First-principles data

Task: estimate the r2SCAN meta-GGA result for W3Sb7 in Im-3m, No. 229.
Answer: crystallographic density Dx 10.44 g/cm^3, mean nearest-neighbour (NN) spacing 2.816 Å, cell length a 9.629 Å and average nearest-neighbor distance at the 9-coordinate W site 2.849 Å